crystal	symmetry	functional	result
Al₃Au₈	R3̄c, no. 167	r2SCAN meta-GGA	Au 5d PDOS per atom integrated over occupied states 9.7; EF-referenced center of mass of the occupied Au 5d partial DOS -5.17 eV; Al 3p PDOS per atom integrated over occupied states 2.6; EF-referenced center of mass of the occupied Al 3p partial DOS -4.51 eV
Be₂KH₅	C2, no. 5	r2SCAN meta-GGA	mean K Bader volume 20.9 Å3; mean Be Bader volume 2.1 Å3; mean H Bader volume 12.5 Å3
Pd₂GdNaF₈	I422, no. 97	r2SCAN meta-GGA	mean atoms-in-molecules (AIM) charge on Na 0.92 e; mean atoms-in-molecules (AIM) charge on Gd 2.38 e; mean atoms-in-molecules (AIM) charge on Pd 1.18 e; mean atoms-in-molecules (AIM) charge on F -0.71 e
LaCu3Cr4O12	Im-3	r2SCAN+U	Cr 3d PDOS per atom integrated over occupied states 4.0; occupied Cr 3d band centre relative to the VBM -2.61 eV; O 2p PDOS per atom integrated over occupied states 4.9; occupied O 2p band centre relative to the VBM -3.65 eV